DFT results

Be1 Cu2 Sn1 Te4 (I-42m, no. 121) was studied in HSE06, where its theoretical band-gap energy equals 0.3 eV. Within r2SCAN with independent particles and HSE06's gap, at 589 nm, Rh2O3(II)-type Al2O3 is found to have a birefringence Δn at 589 nm for a photon energy below the direct gap of 0.003 and a n at 589 nm (for ħω < direct E_g) of 1.75. Within Boltzmann equation in r2SCAN+rVV10, tetradymite (Bi2Te2S) (R-3m, no. 166) is found to have a ratio of coherence conductivity κ_c to total lattice thermal conductivity κ_L at 300 K (BTE with the r2SCAN functional) of 5.23 %, a κ_L anisotropy (max/min) at 300 K from the r²SCAN phonon BTE of 3.48, a lowest principal lattice thermal conductivity at 300 K from the phonon Boltzmann equation with r2SCAN force constants of 0.78 W/m-K, a mean relative phonon linewidth at 300 K (BTE, r2SCAN) of 2.85 % and a Tr(κ_L)/3 at 300 K from DFT (r2SCAN) and the Boltzmann transport equation of 2.08 W/m-K. YCu4Zn (P-6m2) was studied in r2SCAN, where its magnetic moment equals 0.0 Bohr magnetons per atom. Within r2SCAN+U, Cr1 F6 Li2 (P4_2/mnm, no. 136) (remark: the magnetic order is undecided) is found to have a largest atomic magnetic moment of 1.64 Bohr magnetons, a saturation magnetization of 0.25 T and an energy of the lowest non-ferromagnetic order relative to the ferromagnetic state of 1 meV per magnetic atom. Within r2SCAN, Ga1 La4 Te3 (P2/c, no. 13) is found to have an electron-phonon resistivity at 300 K of 49 μΩ·cm. Hf1 Mg2 O4 (C2/m, no. 12) was studied in r2SCAN, where its theoretical minimum direct band gap equals 4.42 eV. Ge2 S1 Se1 (Pmc2_1, no. 26) was studied in r2SCAN+D4, where its vdW-corrected r2SCAN phonon thermal conductivity κ_ph in the direction of best heat conduction at 300 K equals 9.7 W/m-K. Ba3 O9 Y4 (R32, no. 155) was studied in r2SCAN, where its formation energy per atom equals -3.5 eV/atom. HfZr3N4 (R-3m) was studied in phonons alone in PBEsol, at 300 K, where its electron mean free path at 300 K equals 6.1 nm. Within HSE06, Ni2Mn3O8 (C2/m) is found to have an average volume per atom of 10 Å3/atom. Mg2PN3 (Cmc21) was studied in r2SCAN with independent particles and HSE06's gap, where its Abbe's number equals 44.1, its polarization anisotropy of the absorption onset equals 0.46 eV, its ε_∞ (IPA) equals 3.82, its theoretical maximum solar cell efficiency for a film 500 nm thick equals 0.0 % and its abs. coeff. (589 nm) equals 0.00 per μm. Within r2SCAN+rVV10, with independent particles, LaIn2Bi (P4/mmm) is found to have an extinction coefficient k of the film at 193 nm of 2.14 and a n (film, λ = 193 nm) of 0.82. chalcopyrite BeGeAs2 was studied in an optimally tuned hybrid (PBE-based), where its SR exact-exchange weight from optimal tuning equals 25.4 % and its Wannier spread Ω of the orbital used for tuning equals 3.20 Å². Au1 La1 Sn1 (P6_3mc, no. 186) was studied in r2SCAN (remark: only rough, in a semimetal), where its ratio of the second-largest to the largest principal plasma energy equals 1. Within r2SCAN, Ir1 Zr2(321) (I4/mcm, no. 140) is found to have a specific surface energy of 2.0 J m-2. Within G0W0@r2SCAN, with spin-orbit coupling where it matters, at 300 K, O8 Sr2 Ti3 (C2/m, no. 12) (start: r²SCAN, carriers: electrons) is found to have a DOS mass of electrons m_de from G0W0 quasiparticle bands of 1.66 m_e. Within Meep, on r2SCAN, Nb4 Ta4 W1 (I4/mmm, no. 139) (gap: HSE06) is found to have a mask ΔBF between two pitches of 12.9 nm and a contrast of the reticle's dense line/space pattern of 90.2 %. Within r2SCAN, Cr1 Nb4 Si3(101) (I4/mcm, no. 140) is found to have a work function Φ of 4.0 eV. Experiment gives As2S3 (auripigment (orpiment), P21/c) a density of 3.49 g/cm³. Experiment gives As2S3 (phase not stated) a cohesive energy of 3.32 eV per atom (heats of formation). Within r2SCAN+rVV10, anorpiment (As2S3) (P-1, no. 2) is found to have a calculated density of 3.31 g cm⁻³, a signed distance to the hull of all other phases (positive above) of 6 meV/atom and an atomization energy per atom of 3.24 eV/atom. As2 Mg1 Sn1 (P-4m2, no. 115) was studied in r2SCAN+rVV10, where its formation energy per atom equals -0.4 eV/atom. Within r2SCAN, the (111) surface of Ti4NbGe3 (I4/mcm) is found to have a work function Φ of 4.2 eV. Cu was studied in r2SCAN, with independent particles, where its extinction coefficient k of the film at 365 nm equals 2.31 and its n (film, λ = 365 nm) equals 1.41. Experimentally, CaNdAlO4 (K2NiF4 type, I4/mmm) has a density of 5.52 g/cm³. K2NiF4-type CaNdAlO4 (I4mm, no. 107) was studied in HSE06, where its calculated density equals 5.59 g cm⁻³ and its signed distance to the hull of all other phases (positive above) equals 10 meV/atom.